Calculated properties

r2SCAN gives C on Ga's site with added H near the interface of SiO2 on the polar faces of GaN (3.7 Å into the GaN from interface 1, the Ga face, (0001), of GaN against SiO2) (remark: one site in one model; a metastable level in HSE06; the passivant doesn't stay bonded at the defect; the same calculation in HSE06 missed its lab check) a transition level above valence band of GaN (+2/+1) of 1.52 eV and a transition level above valence band of GaN (+1/0) of 1.03 eV.
r²SCAN+rVV10 gives the reaction SiH2Cl* + H* → SiH2* + HCl(g) (elimination from an adsorbed fragment; the group's Cl leaves with the other site's H, and its Si atom bonds to that site) at an atom of a step's edge and a top atom bonded to it (Si-SiH2Cl and C-H) on otherwise hydrogen-terminated 4H-SiC(000-1) surface with steps one bilayer high (2.62 nm² cell) (remark: not checked against measurements) an activation barrier of 2.85 eV, a reverse barrier (from the adsorbed products) of 0.15 eV and an overall barrier (largest rise from any state to a later one, desorption included) of 3.01 eV.
RPBE on rescaled r²SCAN geometries predicts that F trapped at a vacancy of W in WC (P-6m2) (F next to 2 W and 6 C, including the vacancy's formation, F taken from HF with release of H2, removed W referred to the pure element) (remark: not checked against measurements) has a solution energy (without zero-point energy) of 8.21 eV and a solution energy (with zero-point energy from r2SCAN) of 8.19 eV.
r2SCAN predicts that substitutional Si on the Ge site neighboring substitutional Y on the Ge site (Si$_{Ge}$–Y$_{Ge}$) in α-quartz germania (P3$_{1}$21) (charge -1, C1 symmetry, local vibrational mode: the 6th highest of 7, in a phonon gap) (remark: its lab check passed, but had no case like this; the structure may be metastable in r2SCAN) has an isotope shift of the harmonic wavenumber (³⁰Si in place of ²⁸Si at the defect's Si) of -3.3 cm-1.
RPBE on r²SCAN geometries gives Ni on Au's site in AuAl2 (Fm-3m) (rich limits set by the pure elements or spontaneous vacancies, ignoring other compounds) (remark: not checked against measurements) a solution energy (Au-rich, Ni from bulk Ni) of -0.19 eV and a solution energy (Al-rich, Ni from bulk Ni) of -1.44 eV.
ωB97M-V/SMD//B3LYP-D4 with 12 explicit outer waters predicts that the reaction [TaO(OH)$_{4}$(H$_{2}$O)]⁻(aq) + C$_{6}$H$_{5}$NO$_{2}$(aq) ⇌ [TaO(C$_{6}$H$_{4}$NO$_{2}$)(OH)$_{3}$]⁻(aq) + 2 H$_{2}$O (ligand, in any protonation state: picolinate) (remark: not checked against measurements, and ωB97M-V/SMD's mean absolute error on binding constants is 2.5 log units) has a log10 of the equilibrium constant at 25 °C of 6.0 and a standard Gibbs energy of reaction at 25 °C of -34.0 kJ/mol.
LAK on r²SCAN geometries gives an O atom (bonded to 1 In, 1 Ga and 2 Zn at 1.96 to 2.20 Å) in non-crystalline In–Ga–Zn oxide with [In]:[Ga]:[Zn] = 1:2:1 (defect-free, quenched sample 8) (remark: such values missed their lab check; a learned potential made the glass; the sign means little, as η is near 1) a quadrupole coupling C_Q of ¹⁷O of -2.22 MHz.
HSE06 gives substitutional Sc on the Mg site neighboring substitutional Ti on the Mg site (Sc$_{Mg}$–Ti$_{Mg}$) in rock-salt magnesium oxide (charge 0, spin 3/2, about C2v symmetry, nucleus: O with 5 Mg at 2.07 to 2.11 Å and 1 Ti at 2.23 Å, 2.23 Å from the atom with the most spin, mean of 2 alike) a principal ¹⁷O hyperfine value (smallest in size) of -0.15 MHz, a principal ¹⁷O hyperfine value (middle in size) of 0.68 MHz, a principal ¹⁷O hyperfine value (largest in size) of 2.00 MHz and a core-polarization part of the isotropic ¹⁷O hyperfine coupling of 0.43 MHz.